Simulation summary

ReMn3Al5Si3 (P4mm) was studied in r2SCAN meta-GGA, where its elastic shear modulus equals 135 GPa and its elastic modulus equals 317 GPa.

NaInSb4 (Pnma) was studied in r2SCAN meta-GGA, where its elastic shear modulus equals 12 GPa and its elastic modulus equals 30 GPa.

CoZnInGa (P42nm, tetragonal) was studied in r2SCAN meta-GGA, where its elastic shear modulus equals 51 GPa and its elastic modulus equals 130 GPa.

Cu2O (Cmce, orthorhombic) was studied in r²SCAN+U, where its elastic shear modulus equals 7 GPa and its elastic modulus equals 21 GPa. In the lab, Cu2O (Cu2O type, Pn-3m) shows a shear modulus of 10.3 GPa (293 K, Hill average from single-crystal elastic constants, ultrasonic pulse). In the lab, Cu2O (cuprite, Pn-3m) shows a Young's modulus of 30.12 GPa (293 K).

Within r²SCAN+rVV10, AgAuSiSe3 (Cc, monoclinic) is found to have an elastic shear modulus of 14 GPa and an elastic modulus of 37 GPa.

Sc5Si9 (Amm2) was studied in GGA-PBEsol, where its elastic shear modulus equals 59 GPa and its elastic modulus equals 148 GPa.

Within r2SCAN meta-GGA, Mg4BeSi10O25 (P2/c, monoclinic) is found to have an elastic shear modulus of 30 GPa and an elastic modulus of 77 GPa.

Within r2SCAN meta-GGA, TaW (Pm-3m) is found to have an elastic shear modulus of 71 GPa and an elastic modulus of 196 GPa.

Within r2SCAN meta-GGA, LiSr2InB4O10 (P21/c, monoclinic) is found to have an elastic shear modulus of 41 GPa and an elastic modulus of 108 GPa.

Zr2B2N (R-3m, rhombohedral) was studied in r2SCAN meta-GGA, where its elastic shear modulus equals 199 GPa and its elastic modulus equals 472 GPa.

Ti4VMo3C8 (R-3m, rhombohedral) was studied in GGA-PBEsol, where its elastic shear modulus equals 220 GPa and its elastic modulus equals 534 GPa.

Within r2SCAN meta-GGA, CaAlN (P4/nmm) is found to have an elastic shear modulus of 61 GPa and an elastic modulus of 149 GPa.

Ti3V2Sn3 (P63/mcm, hexagonal) was studied in r2SCAN meta-GGA, where its elastic shear modulus equals 57 GPa and its elastic modulus equals 147 GPa.

Within GGA-PBEsol, ScGeSe (P4/nmm, tetragonal) is found to have an elastic shear modulus of 52 GPa and an elastic modulus of 129 GPa.

WTe2O7 (Pmn21, orthorhombic) was studied in r²SCAN+D4, where its elastic shear modulus equals 18 GPa and its elastic modulus equals 44 GPa.

Within r²SCAN+U, K2FeO3 (Pbcn) is found to have an elastic shear modulus of 19 GPa and an elastic modulus of 51 GPa.